| Crystal | Symmetry | System | Theory | Result |
|---|---|---|---|---|
| Cs<sub>2</sub>Ba<sub>2</sub>TiNb<sub>2</sub>O<sub>10</sub> | Cmcm, orthorhombic | - | DFT (r2SCAN) | ΔE<sub>f</sub> -3.00 eV per atom |
| HgAl<sub>2</sub>Te<sub>4</sub> | I-42m, tetragonal | carriers: holes | hybrid DFT (HSE06) | HSE06 hole effective mass along the lightest direction 0.38 mₑ; m<sub>h</sub>* in the heaviest direction (HSE06) 0.69 mₑ; assured hole density-of-states effective mass (HSE06) 0.38 mₑ; HSE06 hole complexity factor 0.8; assured HSE06 complexity factor for holes 0.8; min[E<sub>VB1</sub>(k) − E<sub>VB2</sub>(k)] for the top two valence bands near the VBM (HSE06) 0.14 eV |
| MnSe2O7 | C2/c | - | r2SCAN+U+rVV10 | ΔE<sub>f</sub> -0.96 eV per atom |
| ZnTa27WSi8N40 | P3m1 | - | DFT (r2SCAN) | ΔE<sub>f</sub> -1.24 eV per atom |
| KSc<sub>12</sub>S<sub>16</sub> | R-3m, rhombohedral | - | r2SCAN+rVV10 | mass density 2.82 g/cm³; cohesive energy of the solid 5.61 eV per atom; D(E<sub>F</sub>) 0.262 per eV per atom |
| K<sub>3</sub>Fe<sub>2</sub>Co<sub>10</sub>As<sub>36</sub> | P-1, triclinic | H<sub>i</sub> center | DFT (r2SCAN) | binding energy of an extra hydrogen atom to the host lattice -1.07 eV; lattice volume expansion due to a single hydrogen interstitial 5.2 Å³; M<sub>tot</sub>(host cell + one H atom) − M<sub>tot</sub>(host cell) 1.27 μB |
| Li<sub>3</sub>Hf<sub>6</sub>N<sub>8</sub> (0001) | P-3m1, trigonal | slab: large | DFT (r2SCAN) | r²SCAN adsorption energy of CO -0.38 eV |
| TiW2In | P4/nmm | - | DFT (r2SCAN) | calculated energy band gap 0.00 eV |